Calculated properties

H2O/a-SiO2 (4.1 F nm⁻²), molecularly adsorbed at 0.69 per nm² by r²SCAN+rVV10 (remark: one small patch, and a learned potential made the glass; the surface is metastable, as it has a lower form) -> deformation energy of the substrate 0.05 eV, adsorbate preparation energy 0.00 eV, interaction energy between the deformed adsorbate and the deformed surface -0.43 eV, nonlocal vdW term of the adsorption energy -0.11 eV, adsorption-induced change in zero-point energy 0.07 eV, highest normal-mode wavenumber of the adsorbate in the harmonic approximation 3875 cm⁻¹